C20H16 in P-1, no. 2, at 4.5 GPa / DFT (LDA) (remark: doubtful) / hole mass (harmonic mean over directions): 2.166 m_e
BaTiTe3 in P3m1 / DFT (r2SCAN) / hole mass (harmonic mean over directions): 0.812 m_e
As1 Bi1 La2 O4 Te2 in Amm2, no. 38 / DFT (r2SCAN) / hole mass (harmonic mean over directions): 0.774 m_e
Cs2 Pb1 Se6 Sn1 in P1, no. 1, -2% biaxial strain in the (001) plane / DFT (r2SCAN) / hole mass (harmonic mean over directions): 1.796 m_e
C14H24Si2 in C2/m, no. 12, at 0.5 GPa / rVV10 (remark: doubtful) / hole mass (harmonic mean over directions): 2.543 m_e
Cd1 Ge1 Na2 S4 in Pmn2_1, no. 31 / DFT (r2SCAN) (remark: doubtful) / hole mass (harmonic mean over directions): 1.587 m_e
Cl1 Rb1 in R3m, no. 160 / r2SCAN+D3(BJ)-ATM / hole mass (harmonic mean over directions): 1.867 m_e
CsTaSb2O8 in C2/m / DFT (r2SCAN) (remark: doubtful) / hole mass (harmonic mean over directions): 2.551 m_e
I1 Pb1 Sb1 Se2 in C2/m, no. 12, at 1.5 GPa / DFT (r2SCAN) / hole mass (harmonic mean over directions): 0.545 m_e
SrCu2O2 in I41/amd, -2% biaxial strain in the (100) plane / DFT (r2SCAN) / hole mass (harmonic mean over directions): 0.747 m_e / energy relative to the unstrained cell: 7.405 meV/atom / mean in-plane stress, positive in tension: -3.962 GPa
H7 Sr1 Ta1 in P2_1/m, no. 11, at 9 GPa / DFT (PBEsol) / hole mass (harmonic mean over directions): 0.424 m_e
Cu1 F1 Se1 Sr1 in P4/nmm, no. 129, on the lattice of SrCuSF / hybrid DFT (HSE06) (remark: doubtful) / hole mass (harmonic mean over directions): 0.631 m_e
Ba2SiO4 in P21/m, -1.2% biaxial strain in the (100) plane / DFT (PBEsol) (remark: doubtful: two programs disagree under PBEsol) / hole mass (harmonic mean over directions): 5.452 m_e
KBe2BO3Br2 in R32 / DFT (PBEsol) / hole mass (harmonic mean over directions): 1.483 m_e
La2Sn2O7 in Fd-3m, -1% uniaxial strain along [001] / WC / hole mass (harmonic mean over directions): 1.047 m_e
C3HClTe3 in P2_1/c, no. 14 / r2SCAN+rVV10+SOC / hole mass (harmonic mean over directions): 1.321 m_e
Pb2 S7 Zn5 in R3m, no. 160 / DFT (r2SCAN) / hole mass (harmonic mean over directions): 0.556 m_e
Cd2 Pb3 S5 in I4/mmm, no. 139 / TASK / hole mass (harmonic mean over directions): 0.303 m_e
Na2CaBe2F8 in R-3m / DFT (r2SCAN) (remark: doubtful) / hole mass (harmonic mean over directions): 3.728 m_e
CH7N7O4 in Pc, no. 7, +3.6% biaxial strain in the (001) plane, other dimensions held / HSE06+D3(BJ) (remark: doubtful) / hole mass (harmonic mean over directions): 5.575 m_e
C20H18 in C2, no. 5 / rVV10 / hole mass (harmonic mean over directions): 3.403 m_e
La2 O7 Si2 in C2/m, no. 12 / DFT (PBEsol) (remark: doubtful) / hole mass (harmonic mean over directions): 1.267 m_e
Cd1 Hg2 Mg1 Te4 in Pmm2, no. 25 / DFT (r2SCAN) / hole mass (harmonic mean over directions): 0.159 m_e / shear modulus (Hill average): 13.81 GPa / Young's modulus (Hill average): 37.10 GPa / Poisson's ratio (Hill average): 0.343 / longitudinal speed of sound in a polycrystal: 3.052 km/s
Cd5ZnS5Se in Cm / DFT (PBEsol) / hole mass (harmonic mean over directions): 0.312 m_e